Computed values

| compound | system | method | remark | result |
|---|---|---|---|---|
| diamond(111), with one H on each top C atom | reaction C-H* + MoO2Cl2 → C-MoO2Cl* + HCl (ligand exchange on a hydrogen-ended surface), 0.88 nm² cell | HSE06-D3(BJ)//r2SCAN+rVV10 with a ωB97M-V cluster correction | not checked against measurements | reaction energy with both reactants and products at infinite separation 1.40 eV; reaction energy ΔE, separated reactants → adsorbed products (before desorption) 1.12 eV; desorption energy of the gaseous product 0.28 eV |
| bare Ru(0001) | reaction Ti(NMe2)4 → C8H23N4Ti* + H* (by C-H scission; Ti(NMe2)4 = tetrakis(dimethylamido)titanium) at a full inhibitor layer of acetylacetone (enol) (bound by Hacac → C5H7O2* + ½ H2; 2.5 per nm²), 1.57 nm² cell | rev-vdW-DF2//r2SCAN+rVV10 | not checked against measurements; a product has no bond to the surface, and might desorb; the inhibitors move aside, over an unknown barrier | ΔE_rxn (separated reactants → adsorbed products) 0.27 eV |
| GaAs(110), with one OH on each top Ga and one H on each top As | etch step *Ga + *AsH2 + HCl(g) → *Ga-Cl + AsH3(g) (HCl turning AsH2 into AsH3; once the site has reacted with 1 HCl), 1.35 nm² cell | RPBE//r2SCAN+rVV10 | not checked against measurements; a surface atom is also pulled from its site; the surface is metastable, as it has a lower form | energy of the separated products relative to the separated reactants -0.50 eV; reaction energy before product desorption, relative to the separated reactants 0.27 eV |
| a-Al2O3 (7.2 OH/nm²) | reaction OH* + OctPO3H2 → C8H18O3P* + H2O (OctPO3H2 = octylphosphonic acid), lateral cell area: 2.22 nm² | ωB97M-V//r2SCAN+rVV10 | not checked against measurements; one patch of a glass that a learned potential made; other bonds change too; the path is probably at a poor site; the slab has a lower form | ΔE_rxn (separated reactants → adsorbed products) -1.71 eV; reaction energy to the fully separated products, referenced to the separated reactants -1.27 eV; desorption energy of the gaseous by-product 0.44 eV |
| C2H2(ads) → CHC(ads) + H(ads) on Si-terminated tetragonal WSi2(112) | - | RPBE//rev-vdW-DF2 | not checked against measurements | reaction energy relative to isolated adsorbed species, without coadsorbate interactions -0.39 eV |
| the reaction Ta((CH3)3CN)(N(CH3)2)2(NH2)* → Ta((CH3)3CN)(HN(CH3)2)(N(CH3)2)(NH)* on N-terminated ε-TaN(10-11) | - | r2SCAN+rVV10//rev-vdW-DF2 | this method puts whole depositions too far uphill | reaction energy relative to isolated adsorbed species, without coadsorbate interactions -0.29 eV |
| methylated amorphous SiO2 as a model for SiOCH, with 2.8 Si–CH3 nm⁻² and 1.4 OH nm⁻² | reaction C4H10O3P* + H2O → BuPO3H2 + OH* at a full inhibitor layer of butylphosphonic acid (bound by BuPO3H2 + OH* → PC4H10O3* + H2O; 0.7 per nm²), lateral cell area: 1.45 nm² | optB88-vdW//r2SCAN+rVV10 | r2SCAN+rVV10 missed its lab check on layers' densities and losses; one patch of a glass that a learned potential made; the slab may have a lower form | reaction energy to the fully separated products, referenced to the separated reactants 0.73 eV |
| the reaction NH2* → NH* + H* on Al-terminated θ-CuAl2(001) | - | r2SCAN+rVV10//rev-vdW-DF2 | not checked against measurements | reaction energy relative to isolated adsorbed species, without coadsorbate interactions 0.00 eV |